Calculated properties

With PBEsol, we obtain for the band of the symmetric N-C stretch of CH3 bonded to N (one mode per cell) at the reacting site after the step O-H* + SiMe2(NMe2)2 → O-SiMe2(NMe2)* + HNMe2 on hydroxyl-terminated monoclinic HfO2(-111) with 2.3 terminal and 2.3 bridged OH per nm² (1.3 nm² supercell) (remark: such values missed their lab check in r2SCAN+rVV10; the product may have lower forms) a harmonic frequency ω of 908 cm^-1.
With r²SCAN+rVV10//rev-vdW-DF2, we obtain for the splitting of adsorbed SiH2I2 into adsorbed SiH2I and one iodine adatom on Si-terminated Mo3Si(110) with silicon predeposited at an areal density of 8.9 atoms/nm² (1.35 nm² surface supercell) (remark: not checked against measurements) a ΔE of reaction with adsorbates at infinite separation of -1.22 eV.
Calculations on substitutional antimony on the hafnium site in hafnon (HfO4Si) (charge 0, spin 1/2, about D2d symmetry, nucleus: Si with 4 O at 1.62 Å, 3.01 Å from the atom with the most spin, mean of 2 alike) with DD-PBE0 on HSE06 geometries (remark: this charge is never the stable one) yield a Voronoi spin population of the atom of 0.004 electrons.
Calculations on the ligand transfer F* + SiHCl(CH3)2 → Cl* + SiHF(CH3)2, which hands Cl to a top Sc atom (originally bonded to 5 F) on ScF3(100), fivefold site (surface unit cell of 1.62 nm²) with r²SCAN+rVV10 yield a chlorine-scandium distance in the transition-state geometry, for the bond that forms of 2.51 Å, a silicon-fluorine distance in the transition-state geometry, for the bond that forms of 1.87 Å, a r(Si-Cl) at the TS, bond broken of 2.48 Å and a ν_imag of the transition state (lower bound) of 110 cm^-1.
With RPBE on rescaled rev-vdW-DF2 geometries, we obtain for substitutional Sc at the Ni site 1.7 Å below the Ni/Si-terminated NiSi(111) surface (indexed with b < a < c, Sc off-site after relaxation) (remark: the same calculation in rev-vdW-DF2 missed its lab check on pure metals; a host atom moved far off its site; metastable, as a structure with a displaced host atom lies lower) a substitution energy ΔE_sub (Sc source: solid Sc, Ni sink: bulk ferromagnetic Ni) of 0.45 eV.
With r²SCAN+rVV10 on r²SCAN geometries, we obtain for one impact of a neutral 50 eV Ar atom on initially bare Si(100), with buckled dimers (p(2×2)), after adding 13.5 F per nm² (incident along the normal, aimed at a point 0.1 Å from the highest Si atom, on a line that passes 1.30 Å from F 0.8 Å above the top and 1.50 Å from F 0.6 Å above the top, slab at 0 K) (remark: not checked against measurements; the slab is thin for this impact; one trajectory, not a mean) a post-impact energy of the relaxed slab and all species leaving it, kinetic energy excluded, with respect to the original slab and the isolated projectile of 7.30 eV.
With PBEsol on HSE06 geometries, we obtain for a defect pair of substitutional lithium on the zinc site and substitutional lithium on the zinc site in OZn (-1 charge state, S = 1/2, symmetry close to C1) a total lithium spin population of 0.00 electrons, a total oxygen spin population of 0.87 electrons and a total zinc spin population of 0.12 electrons.
Calculations on the aqueous cleavage of the In-N bond of In(OH)F(H2O)-NHIn(OH)2(H2O) (a cluster model of InN) by water (3 further explicit waters, in pure water, hydrolysis) with ωB97M-V/SMD//B3LYP-D4 (remark: this method missed its lab check; the change with temperature is unreliable; the metal has fewer neighbors than in many solids, so may react far more easily than its film; the metal may hold too few waters; ωB97M-V's barriers on metals are below measured ones; forms with a further bridge, which can be much lower, were left out) yield an overall free-energy barrier ΔG‡ (80 °C, largest climb from the reactants or any earlier minimum) of 65.1 kJ/mol, a log10 of the Eyring rate constant per bond (s⁻¹) in pure water at 80 °C of 3.2 and an overall free-energy barrier ΔG‡ (160 °C, largest climb from the reactants or any earlier minimum) of 67.4 kJ/mol.
Calculations on the band of the Si-N stretch of NH2 bonded to Si (mixed with the rock of CH3 bonded to Si; one mode per cell) at the reacting site after the step N-H* + SiMe3Cl → N-SiMe3* + HCl on β-Si3N4(0001) with 6.0 NH2 and 6.0 NH per nm² (1.5 nm² cell) with PBEsol (remark: such values missed their lab check in r2SCAN+rVV10; the product may have lower forms) yield a harmonic frequency ω of 839 cm^-1.
Calculations on a Ga atom (bonded to 4 O at 1.85 to 1.89 Å) in Ga2O3 with an amorphous structure (non-defective cell, melt-quench realization 5) with r2SCAN (remark: such values missed their lab check; a learned potential made the glass; the sign means little, as η is near 1) yield a ⁷¹Ga quadrupole coupling C_Q (eQV_zz/h) of 17.2 MHz and an EFG asymmetry parameter η of 0.96.
With HSE06, we obtain for substitutional strontium on the gallium site in GaP a shortest Sr–P bond length, q = +1 of 2.78 Å, an off-centre displacement of the Sr atom at charge +1 of 1.09 Å, a shortest Sr–P bond length, q = 0 of 2.71 Å, an off-centre displacement of the Sr atom at charge 0 of 0.90 Å, a shortest Sr–P bond length, q = -1 of 2.72 Å and an off-centre displacement of the Sr atom at charge -1 of 0.80 Å.
Calculations on a Si atom (bonded to 3 O at 1.63 to 1.65 Å and 1 N at 1.71 Å; 0.0 Å from the defect's centre; 1.0 Å into the amorphous Si3N4 from the interface) at a regular Si atom (as a self-trapping site) (charge -2; 1.0 Å into the amorphous Si3N4 from the interface) in a stack of layer of SiO2 on top of Si3N4 with HSE06 ΔSCF (remark: atoms' shifts narrowly missed their lab check; one small model of the interface; a lower structure may be missing; the frozen core made Si's shifts 12% too large in test molecules) yield a Si 2p core-level shift relative to the same atom in the defect-free structure of -1.27 eV.